First-principles data

When a W substitutional on Mo (next to 4 S and 2 Se) in orthorhombic Mo3VS4Se4 in Imm2 (1 in 6) is calculated with MACE-MPA-0 (machine-learned potential) (remark: doubtful: it includes the strain energy of another functional's geometry), the energy of substitution is 0.3 eV.
When Nb substituting for Mo (site 2 of 2) in V5Mo3 in P4/mmm (1 in 12) is calculated with HSE06, the energy of substitution is 0.6 eV.
When a Ru substitutional on Ti in beta-Ti3Au in Pm-3n (1 in 24) is calculated with r2SCAN+rVV10, the energy of substitution is -0.6 eV.
When a P substitutional on S in tetragonal Ag2Bi2O2SSe in P4mm (1 in 4) is calculated with r2SCAN+D3(BJ)-ATM, the energy of substitution is 2.0 eV.
We ran LDA on a Sb substitutional on Co in C15 TaCo2 in Fd-3m (1 in 16) (remark: doubtful: it includes the strain energy of another functional's geometry) and found that its energy of substitution is 0.7 eV.
We ran PET-OMat-S (machine-learned potential) on a Hg substitutional on Ga in monoclinic Cu2Ga2S3Te in C2 (1 in 8) and found that its energy of substitution is 1.2 eV.
We ran PBEsol on a N substitutional on C (site 4 of 4) in trigonal Ta2TiC3 in P-3m1 (1 in 24) and found that its energy of substitution is -1.1 eV.
We ran PET-OMat-S (machine-learned potential) on Ag substituting for Rh in Sr3Au2Rh2Ge4 in C2/m (1 in 6) and found that its energy of substitution is 1.5 eV.
We ran PET-OMat-S (machine-learned potential) on a Cr substitutional on As in famatinite-type Cu3AsSe4 (1 in 4) and found that its energy of substitution is -0.6 eV.
When Ra substituting for Cs in Cs2NaFeBr6 in I4/mmm (1 in 6) is calculated with r2SCAN (remark: not the ground state), the energy of substitution is -2.4 eV.
When a Si substitutional on Sb in orthorhombic Sr2CdAsSb in Cmc2_1 (1 in 6) is calculated with HSE06 (remark: doubtful), the energy of substitution is 2.4 eV.
We ran SOGGA11 on a Cd substitutional on Bi in tetragonal USbBi in P4/nmm (1 in 8) (remark: doubtful: it includes the strain energy of another functional's geometry) and found that its energy of substitution is 0.4 eV.
We ran HSE06 on a Na substitutional on Cu in tetragonal CuBS2 in I-42d (1 in 10) (remark: doubtful: it includes the strain energy of another functional's geometry) and found that its energy of substitution is -0.4 eV.
We ran r2SCAN+rVV10+SOC on Hf substituting for Ti in Ti2Rh4Ni2B in I4/mmm (1 in 8) and found that its energy of substitution is -0.7 eV.
We ran optB88-vdW on an In substitutional on Pd in orthorhombic NbPd2 in Immm (1 in 18) (remark: doubtful: it includes the strain energy of another functional's geometry) and found that its energy of substitution is 0.6 eV.
We ran r2SCAN+rVV10 on a Ge substitutional on Si in tetragonal CaMnRuSi2 in I-4m2 (1 in 10) (remark: doubtful: it includes the strain energy of another functional's geometry) and found that its energy of substitution is 0.2 eV.
We ran PET-OMat-S (machine-learned potential) on a Ga substitutional on Pd in B2 PdIn (1 in 16) and found that its energy of substitution is 1.5 eV.
When a Cd substitutional on Al in monoclinic Ti5ZnAl2 in C2/m (1 in 8) is calculated with r2SCAN, the energy of substitution is 1.1 eV.
When a Mg substitutional on Cu in tetragonal CuHg2GaTe4 in I-4 (1 in 5) is calculated with SevenNet-l3i5 (machine-learned potential), the energy of substitution is -1.3 eV.
We ran optB88-vdW on a P substitutional on Te (next to 3 Cd and 1 Hg) in monoclinic MgCdHg3Te5 in Cm (1 in 15) (remark: doubtful: it includes the strain energy of another functional's geometry) and found that its energy of substitution is 1.2 eV.
When a Pt substitutional on Ag (4-fold site) in orthorhombic LaAg2Al2 in Cmme (1 in 12) is calculated with PBEsol, the energy of substitution is -1.5 eV.
We ran r2SCAN+SOC on Cd substituting for Sb in Sc4BiSb2 in I-42d (1 in 8) (remark: doubtful: it includes the strain energy of another functional's geometry) and found that its energy of substitution is 2.0 eV.
When P substituting for N in Zr6N in C2/m (1 in 4) is calculated with r2SCAN+SOC (remark: doubtful: it includes the strain energy of another functional's geometry), the energy of substitution is 2.1 eV.
We ran optB88-vdW on a Sn substitutional on Bi in monoclinic Sc4BiAs2 in P2_1/m (1 in 4) (remark: doubtful: it includes the strain energy of another functional's geometry) and found that its energy of substitution is 0.2 eV.